When BaLa₂Nb₂O₉ in I4/mmm, #139 (+1% uniaxial strain along [100], other dimensions held) is calculated with HSE06, the mean distance to the nearest neighbour is 2.118 Å, the shortest distance from O to its first shell of neighbours is 1.825 Å and the longest distance from O to its first shell of neighbours is 2.356 Å.
We ran r2SCAN on Ir3Ge7-type trimolybdenum heptaantimonide (+2% uniaxial strain along [001]) and found that its density is 8.451 g/cm³, its mean distance to the nearest neighbour is 2.816 Å, its shortest distance from Mo to its first shell of neighbours is 2.806 Å, its longest distance from Mo to its first shell of neighbours is 3.132 Å and its mean transverse strain is -0.660 %.
When BaSrO2 in P4/mmm is calculated with MACE-MPA-0 (machine-learned potential), the volume is 19.8 Å³/atom.
When Li3Ga in Fm-3m is calculated with r2SCAN, the density of states within about 0.2 eV of the Fermi level is 0.373 states/eV per atom and the mean Fermi velocity is 8.596 10⁵ m/s.
We ran PET-MAD-S 1.6 (machine-learned potential) on Ti₃NbC₂N₂ in R3̄m, #166 and found that its elastic constant C44 is 192.3 GPa, its Poisson's ratio (Hill average) is 0.234, its longitudinal speed of sound in a polycrystal is 9.030 km/s, its transverse speed of sound in a polycrystal is 5.324 km/s and its elastic Debye temperature is 810.6 K.
We ran OFR2 on ordered In₀.₂₅Al₀.₇₅P in Amm2, #38 (-2% biaxial strain in the (100) plane) and found that its energy relative to the unstrained cell is 8.679 meV/atom and its mean in-plane stress, positive in tension is -3.343 GPa.
We ran r2SCAN on SrCu₄Ge₃ in P4/mmm, #123 (on the lattice of SrAg4Ge3) and found that its bulk modulus is 16 GPa.
When CoNi₄ in I4/m, #87 is calculated with LDA, the density of states within about 0.2 eV of the Fermi level is 1.268 states/eV per atom, the spin polarisation near the Fermi level is -73.08 % and the largest spin moment on one atom is 1.660 μB.
When Sc2HfPd in P4/mmm is calculated with MACE-MPA-0 (machine-learned potential), the formation energy is -0.42 eV/atom.
We ran HSE06 on Au₄Ag₂Cd₃ in C2/m, #12 (-1.6% biaxial strain in the (010) plane) (remark: doubtful: the k-mesh, or the interpolation on it, may be too coarse) and found that its volume is 18.5 Å³/atom.
We ran PBEsol on Pt₂Cu₃Ag₂ in R3m, #160 and found that its density of states within about 0.2 eV of the Fermi level is 0.358 states/eV per atom.
When PdSBr in C2/m, #12 is calculated with MS2, the hole mass (harmonic mean over directions) is 1.367 m_e.